Calculated properties

rock-salt LaP (#225), point defect Pᵢ, in the growth that favours it most; r2SCAN+rVV10 with HSE06 band edges (remark: further charges may be stable); formation energy with Fermi level in mid gap: 1.46 eV